Q: What does PBEsol give for a substitutional selenium impurity at the phosphorus site in ordered NbAs0.75P0.25 (No. 8) (1 in 6)?
A: The density of states within about 0.4 eV of the Fermi energy is 0.278 states/eV per atom.

Task: estimate the HSEsol result for tantalum pentoxide (No. 65).
Answer: computed widest band gap in the vicinity of the Fermi level 3.510 eV and computed highest occupied to lowest unoccupied eigenvalue gap 3.510 eV
When Ta2O5 (phase not stated) is measured, the band gap is 4.0 eV.

Task: estimate the MS2 result for a (001) slab of lithium fluoride (about 10 Å thick, with Na for the outermost Li).
Answer: ionization potential (IP) 6.52 eV

Task: estimate the HSE06 result for a substitutional chlorine impurity at the sulfur site (site 5 of 5) in ordered Zr0.75Ti0.25S1.25Se0.75 (No. 156) (6.67% Cl) (remark: doubtful).
Answer: M_tot per cell 1 μ_B and largest local magnetic moment (spin contribution) 0.326 μ_B